gaseous NbO, name: niobium monoxide
functional: ωB97M-V without VV10//ωB97X-D3(BJ)
remark: not checked against measurements
isotropic static electronic polarizability: 15.2 Å^3

metal-to-metal interface of bcc W(110) with an interfacial O dose of 28.2 × 10¹⁴ at/cm², from bottom to top, no twist between close-packed directions
functional: LAK + Landauer transport
remark: the same calculation in r2SCAN missed its lab check on sharp joins of pure metals; an idealized interface; a lower structure may exist
specific resistance: 106 fΩ m²
average reflection probability R: 98.7 %
areal Landauer conductance: 0.009285 ×10¹⁵ S/m²

gas-phase dissociative ionization e⁻ + AlMe(OSiMe3) → Al(OSiMe3)⁺ + CH3 + 2 e⁻
functional: ωB97M-V//ωB97X-D3(BJ)
remark: not checked against measurements
0 K thermochemical threshold energy: 9.89 eV

monoclinic Al7BN8 (space group Cm), aluminum-site carbon, ordered compound, not a random alloy, Wyckoff site 4b, 4 × N at d_avg = 1.90 Å
functional: DFT (r2SCAN)
Bader charge of the C atom in charge state +1: 1.28 e
Bader charge of the C atom in charge state -1: 0.23 e

gas-phase reaction Ti(NMe2)3(NiPr2) → Ti(NHiPr)(NMe2)3 + propene
functional: r2SCAN-D4//PBE0-D3(BJ)
remark: not checked against measurements
reaction enthalpy ΔH_r at T = 298 K: 69.3 kJ/mol

pseudomorphic Ti on Mo(110)
functional: RPBE
remark: the same calculation in r2SCAN+rVV10 missed its lab check on wetting; a layer relaxed to another structure in this method
layer-resolved formation energy per atom, ML 3, relative to unstrained bulk metal: 0.10 eV

gaseous CoO, name: cobalt monoxide
functional: r2SCAN-D4//ωB97X-D3(BJ)
remark: not checked against measurements; a ground state's spin is unsure
EA_adiab: 1.58 eV

clean (0001) facet of Ru, reaction [C5H14NSi]* + HfI4 → I* + [C5H14NSi]HfI3* at a full inhibitor layer of (dimethylamino)trimethylsilane (bound by SiMe3(NMe2) → SiC5H14N* + ½ H2; 1.9 per nm²), lateral cell area: 1.57 nm²
functional: rev-vdW-DF2//r2SCAN+rVV10
remark: not checked against measurements
energy of the adsorbed products relative to the separated reactants: -0.65 eV

clean (110) facet of Mo, iodoethane adsorbed, lateral cell area: 1.12 nm²
functional: r2SCAN+rVV10
change in the cell's dipole moment on adsorption (positive if its positive end points outward): 0.52 e Å
Δφ on adsorption: -0.87 eV
zero-point correction to the adsorption energy, ΔE_ZPE: -0.02 eV
entropy of adsorption in the harmonic approximation at 250 °C and 1 bar: -157 J/(mol K)

wurtzite GaN with 8.33% Y on the cation sublattice, (0001) thin film under +2% biaxial strain, one quasirandom Ga44Y4N48 supercell, monodomain state
functional: r2SCAN+rVV10
remark: this method missed its lab check
substrate-clamped piezoelectric constant d33,f in the out-of-plane direction: 4.66 pm/V

uncovered (0001) face of cobalt, gain peak (mostly the antisymmetric deformation of CH3 bonded to C) in the infrared difference spectrum (after less before, reacting groups only, field normal to the surface, 20 cm-1 line width) of the step EtSH → SEt* + H* (EtSH dissociates at a bond to H), lateral cell size 0.8 nm²
functional: r2SCAN+rVV10
remark: not checked against measurements; the product may have lower forms
per-cell gain in infrared absorption intensity, given as that of one equally tall line: 1.3 km/mol

Mo on Hf's site in a stack of monoclinic HfO2(010) between Mo(110) electrodes with 5.6 more O per nm², 3.2 Å from the electrode's outer plane at interface 1, in the monoclinic HfO2, at a site bonded to 7 O, 9.4×10¹³ per cm²
functional: hybrid DFT (HSE06)
remark: one site in one model; a hybrid's energy for a metal is a doubtful reference; not checked against measurements
formation energy at the electrode's Fermi level (against bcc Mo and hcp Hf): 5.45 eV